First-principles data

* methylated a-SiO2 slab modeling SiOCH, bearing 2.8 Si-CH3 groups and 1.4 OH groups per nm², reaction O-H* + CoCp2 → O-Co(C5H5)* + CpH (CoCp2 = bis(cyclopentadienyl)cobalt) at a full inhibitor layer of bis(dimethylamino)dimethylsilane (bound by SiMe2(NMe2)2 + H* → SiC4H12N* + C2H7N; 0.7 per nm²), 1.45 nm² cell: HSE06-D3(BJ)//r²SCAN+rVV10 (remark: not checked against measurements; one patch of a glass that a learned potential made; the slab may have a lower form) ΔE, separated reactants → adsorbed products 0.29 eV
* amorphous InGaZnO4 (cooled at 270 K/ps), O atom (bonded to 2 In and 1 Ga at 1.84 to 2.29 Å), defect-free, quenched sample 6: HSE06 on r²SCAN geometries (remark: such values missed their lab check; a learned potential made the glass) ¹⁷O C_Q 6.10 MHz